Simulation summary

According to LAK, Ta2WB6 (tantalum tungsten boride) [#166] ([11-20] axis strained uniaxially by -2%) has a theoretical band gap of 0.00 eV. According to r2SCAN meta-GGA, Si4AsN3O2 [#9] (ordered, space group P1, 31% unlike pairs) has a formation energy of -1.43 eV/atom. At the DFT (PBEsol) level, BaAg2GeSSe3 [Cm] shows a density of states within about 0.2 eV of the Fermi level of 0.011 states/eV per atom. According to PET-OMat-S (machine-learned potential), Mg3CdF8 (magnesium cadmium fluoride) [#65] ((100)-plane biaxial strain: +3%) has an energy relative to the unstrained cell of 12.91 meV/atom and a mean in-plane stress, positive in tension of 5.166 GPa. At the r2SCAN meta-GGA level, tristrontium tungstate [#225] (in the Ba3WO6 lattice) (remark: doubtful) shows a hole mass (harmonic mean over directions) of 2.029 m_e. According to MACE-MPA-0 (machine-learned potential), Au7Cu2In2 [Immm] has a shear modulus (Hill average) of 19.34 GPa, a Young's modulus (Hill average) of 54.52 GPa, a Poisson's ratio (Hill average) of 0.410, a longitudinal speed of sound in a polycrystal of 2.990 km/s, a transverse speed of sound in a polycrystal of 1.169 km/s and an elastic Debye temperature of 149.1 K. According to HSE06 hybrid DFT, Co3CuAl3 intermetallic [#160] ([0001] axis strained uniaxially by -1.5%) has a net magnetic moment of 0.72 μB/atom. According to PET-OMat-S (machine-learned potential), Cu5In2 intermetallic [#66] has a volume of 14.9 Å³/atom. According to HSE06 hybrid DFT, Sr4MgTe5 (strontium magnesium telluride) [#139] has a density of 4.735 g/cm³, a mean distance to the nearest neighbour of 3.172 Å, a lattice constant a of 4.670 Å, a lattice constant c of 32.57 Å and a mean distance from the Te site to its 6 nearest neighbours of 3.288 Å. At the PET-OMat-S (machine-learned potential) level, Pd6Se [R-3m] (+2% uniaxial strain along [1-100]) shows a volume of 15.7 Å³/atom. According to N12, Cd2ZnHgTe4 [Pmm2] has a theoretical band gap of 0.28 eV. According to HSE06 hybrid DFT, TaNb2Cr2N5 (tantalum niobium chromium nitride) [#44] has a density of states within about 0.2 eV of the Fermi level of 0.295 states/eV per atom, a spin polarisation near the Fermi level of -5.83 % and a largest spin moment on one atom of 2.559 μB.